First-principles data

| Formula | Case | Method | Remark | ¹⁷O quadrupolar coupling constant C_Q [MHz] |
|---|---|---|---|---|
| amorphous form of InGaZnO4 | O atom (bonded to 2 Ga and 1 Zn; 2.68 Å from the defect) at interstitial H (charge -1; as a hydroxyl; nearest metals Ga at 2.3 Å, Ga at 2.4 Å, Ga at 2.7 Å, Zn at 2.7 Å and Zn at 2.7 Å) | HSE06 on r2SCAN geometries | such values missed their lab check; a learned potential made the glass; the structure isn't a minimum in HSE06; it may ionize in a larger cell; metals trap two of the electrons, and in HSE06 such forms are almost never as stable as charge +1; includes a lasting rearrangement of the glass | 4.77 |